melt-quenched amorphous InGaZnO₄ (quench rate 270 K/ps), Ga atom (bonded to 4 O; 2.76 Å from the defect) at interstitial H (charge -1; as a hydroxyl; nearest metals Zn at 2.4 Å, Ga at 2.4 Å, Ga at 2.8 Å, Ga at 3.4 Å and Ga at 3.6 Å)
functional: LAK on r2SCAN geometries
remark: such values missed their lab check; a learned potential made the glass; metals trap two of the electrons, and in HSE06 such forms are almost never as stable as charge +1; includes a lasting rearrangement of the glass
quadrupole coupling C_Q of ⁷¹Ga: -23.9 MHz